| Crystal | Space group | Method | Result |
|---|---|---|---|
| C6H8NNaO5 | Ima2 | r2SCAN+rVV10 | hole mass along the a-axis 3.2 m0; m$_h$* along b 23 m0; hole mass parallel to the c-axis 43 m0 |
| RbMnScTe3 | Cmcm | DFT-r2SCAN | mean Mn spin magnetic moment including the spin polarization it induces 4.86 μB |
| Y$_2$P$_4$O$_{13}$ | C222$_1$ | DFT-r2SCAN | Y-site V$_{zz}$ -4.51 ×10²¹ V/m²; (V$_{xx}$ − V$_{yy}$)/V$_{zz}$ at the Y site 0.79 |
| MnAu$_2$F$_8$ | P2$_1$/c | r2SCAN+U | volume 14.7 A^3/atom |
| Ca$_2$RuGa$_3$ | P6$_3$/mmc | DFT-r2SCAN | formation energy -0.52 eV atom⁻¹ |
| Ta$_2$Fe$_5$GaB$_2$ | P4/mbm | DFT-r2SCAN | ω$_p$ 1.80 eV; root mean square (RMS) electron velocity on the Fermi surface 1.78 ×10⁵ m/s; interconnect figure of merit ρλ 30.4 ×10⁻¹⁶ Ω m²; ω$_p$,min 1.43 eV; max. plasma freq. 2.38 eV; resistivity–mean free path product along the best axis 18.7 ×10⁻¹⁶ Ω m² |
| YAgAu2Zn2 | P-3m1 | DFT-r2SCAN | ω$_p$ 5.80 eV; root mean square (RMS) electron velocity on the Fermi surface 8.05 ×10⁵ m/s; interconnect figure of merit ρλ 12.4 ×10⁻¹⁶ Ω m²; ω$_p$,min 5.04 eV; max. plasma freq. 6.14 eV; resistivity–mean free path product along the best axis 11.4 ×10⁻¹⁶ Ω m² |
| CeLuCu$_2$O$_2$S$_2$ | P4mm | DFT-r2SCAN | volume 15.4 A^3/atom |